According to ωB97X-D3(BJ), gaseous ReO2(NMe2) (name: (dimethylamido)dioxorhenium) has a Hirshfeld charge q(Re) of 0.53 e, a Hirshfeld charge on each O atom of -0.32 e and a Hirshfeld charge on the NMe2 ligand of 0.11 e.
According to ωB97X-D3(BJ), gaseous ReF6⁺ (singlet, cation of: rhenium hexafluoride) has a Hirshfeld charge q(Re) of 1.19 e and a Hirshfeld charge on each F atom of -0.03 e.
According to ωB97X-D3(BJ), gaseous ReO3Cl⁻ (doublet, anion of: chlorotrioxorhenium) has a Hirshfeld charge q(Re) of 0.57 e, a least positive Hirshfeld charge at a single O center of -0.45 e, a maximum Hirshfeld partial charge among the O atoms of -0.41 e, a Hirshfeld charge q(Cl) of -0.30 e, a Hirshfeld spin population ρ$_{spin}$(Re) of 0.60 and a lowest Hirshfeld spin population on a single O atom of 0.01.
According to ωB97X-D3(BJ), gaseous ReO2H (name: hydridodioxorhenium) (remark: a ground state's spin is unsure) has a Hirshfeld charge q(Re) of 0.69 e, a Hirshfeld charge on each O atom of -0.31 e, a Hirshfeld charge q(H) of -0.07 e, a Hirshfeld spin population ρ$_{spin}$(Re) of 1.83, a Hirshfeld spin on each O of 0.07 and a Hirshfeld spin population ρ$_{spin}$(H) of 0.02.
At the ωB97X-D3(BJ) level, gaseous ReO2⁺ (triplet, cation of: rhenium dioxide) (remark: a ground state's spin is unsure) shows a Hirshfeld charge q(Re) of 1.24 e, a Hirshfeld charge on each O atom of -0.12 e, a Hirshfeld spin population ρ$_{spin}$(Re) of 1.76 and a Hirshfeld spin on each O of 0.12.
At the ωB97X-D3(BJ) level, gaseous ReOCl3⁻ (doublet, anion of: trichlorooxorhenium) shows a Hirshfeld charge q(Re) of 0.32 e, a Hirshfeld charge q(O) of -0.34 e, a least positive Hirshfeld charge at a single Cl center of -0.35 e, a maximum Hirshfeld partial charge among the Cl atoms of -0.32 e, a Hirshfeld spin population ρ$_{spin}$(Re) of 0.79 and a Hirshfeld spin population ρ$_{spin}$(O) of 0.05.
At the ωB97X-D3(BJ) level, gaseous ReI5⁻ (quartet, anion of: rhenium pentaiodide) shows a Hirshfeld charge q(Re) of 0.15 e, a least positive Hirshfeld charge at a single I center of -0.25 e, a maximum Hirshfeld partial charge among the I atoms of -0.14 e, a Hirshfeld spin population ρ$_{spin}$(Re) of 2.28, a lowest Hirshfeld spin population on a single I atom of 0.14 and a highest iodine atomic spin population (Hirshfeld) of 0.17.
At the ωB97X-D3(BJ) level, gaseous ReOCl3⁺ (doublet, cation of: trichlorooxorhenium) shows a Hirshfeld charge q(Re) of 0.77 e, a Hirshfeld charge q(O) of -0.11 e, a least positive Hirshfeld charge at a single Cl center of 0.10 e, a maximum Hirshfeld partial charge among the Cl atoms of 0.12 e, a Hirshfeld spin population ρ$_{spin}$(Re) of 0.65 and a Hirshfeld spin population ρ$_{spin}$(O) of 0.01.
At the ωB97X-D3(BJ) level, gaseous ReO3(OMe) (name: methoxotrioxorhenium) shows a Hirshfeld charge q(Re) of 0.93 e, a Hirshfeld charge q per single-atom O ligand on the central Re of -0.30 e and a Hirshfeld fragment charge of CH3O of -0.04 e.
At the ωB97X-D3(BJ) level, gaseous ReCl2 (name: rhenium dichloride) shows a Hirshfeld charge q(Re) of 0.48 e, a Hirshfeld charge on each Cl atom of -0.24 e, a Hirshfeld spin population ρ$_{spin}$(Re) of 4.55 and a Hirshfeld spin on each Cl of 0.22.
At the ωB97X-D3(BJ) level, gaseous ReMe3⁺ (quartet, cation of: trimethylrhenium) shows a Hirshfeld charge q(Re) of 0.74 e, a net charge on each methyl ligand from Hirshfeld population analysis of 0.08 e, a Hirshfeld spin population ρ$_{spin}$(Re) of 2.74 and a spin population (Hirshfeld) of each Me ligand of 0.09.
According to ωB97X-D3(BJ), gaseous ReCl2⁺ (quintet, cation of: rhenium dichloride) has a Hirshfeld charge q(Re) of 0.83 e, a Hirshfeld charge on each Cl atom of 0.08 e, a Hirshfeld spin population ρ$_{spin}$(Re) of 3.55 and a Hirshfeld spin on each Cl of 0.23.
At the ωB97X-D3(BJ) level, gaseous ReCl4⁺ (triplet, cation of: rhenium tetrachloride) shows a Hirshfeld charge q(Re) of 0.60 e, a Hirshfeld charge on each Cl atom of 0.10 e, a Hirshfeld spin population ρ$_{spin}$(Re) of 1.32 and a Hirshfeld spin on each Cl of 0.17.
At the ωB97X-D3(BJ) level, gaseous ReH4⁻ (quintet, anion of: rhenium tetrahydride) shows a Hirshfeld charge q(Re) of -0.14 e, a Hirshfeld charge on each H atom of -0.22 e, a Hirshfeld spin population ρ$_{spin}$(Re) of 3.76 and a Hirshfeld spin on each H of 0.06.
According to ωB97X-D3(BJ), gaseous ReI3⁻ (sextet, anion of: rhenium triiodide) has a Hirshfeld charge q(Re) of 0.10 e, a Hirshfeld charge on each I atom of -0.37 e, a Hirshfeld spin population ρ$_{spin}$(Re) of 4.19 and a Hirshfeld spin on each I of 0.27.